Simulation summary

Task: estimate the r2SCAN+rVV10 result for TiBr₄ on clean α-Al₂O₃(0001) (coverage 0.73 per nm², intact) (remark: not checked against measurements; partly dissociated, with a bond stretched by over 18%).
Answer: adsorption energy (negative if bound) -3.29 eV

Task: estimate the HSE06-D3//r2SCAN+rVV10 result for HCOOH adsorbed on Si(100)-(2×1) with one OH and one H per dimer, all OH on the same side of the row (coverage 0.85 per nm², intact) (remark: not checked against measurements; at best metastable, as a reacted form is lower in r2SCAN+rVV10).
Answer: adsorption energy (negative if bound) -0.71 eV

Q: What does HSE06-D3//r2SCAN+rVV10 give for adsorption system of W(CO)₆ on hydroxylated HfO₂(1̄11) (monoclinic phase), 2.3 terminal and 2.3 bridging OH nm^-2 (coverage 0.76 per nm², intact) (remark: not checked against measurements; a bond of the surface opens)?
A: The adsorption energy (negative if bound) is -1.30 eV.

Task: estimate the RPBE-D3//r2SCAN+rVV10 result for NMe3 adsorbed on amorphous SiO2 with 4.1 F per nm² (coverage 0.69 per nm², intact) (remark: not checked against measurements; one small patch, and a learned potential made the glass; the surface is metastable, as it has a lower form).
Answer: adsorption energy (negative if bound) -0.42 eV

Q: What does optB88-vdW//rev-vdW-DF2 give for H2 adsorbed on Ru(0001) precovered with 1.3 cymene per nm² (1.59 nm² cell, cymene: p-cymene) (remark: the same calculation in rev-vdW-DF2 missed its lab check on clean surfaces; an adsorbed state may be short-lived)?
A: The adsorption energy (negative if bound) is -0.35 eV.

Task: estimate the vdW-DF2 result for C₂H₄ on unpassivated, bare Mo(110) (coverage 0.89 per nm², intact) (remark: the same calculation in r2SCAN+rVV10 missed its lab check; at best metastable, as a reacted form is lower in r2SCAN+rVV10).
Answer: adsorption energy (negative if bound) -0.73 eV

Q: What does RPA+rSE@PBEsol//r2SCAN+rVV10 give for HfCl₄(ads) on β-Si₃N₄(101̄0), surface termination 4.5 NH₂/nm² + 4.5 NH/nm² (coverage 0.76 per nm², intact) (remark: not checked against measurements)?
A: The adsorption energy (negative if bound) is -2.12 eV.

Task: estimate the RPA@PBEsol//r2SCAN+rVV10 result for aniline adsorbed on bare TiN(100) (coverage 0.86 per nm², intact) (remark: not checked against measurements; the program warned about an electronic state).
Answer: adsorption energy (negative if bound) -1.13 eV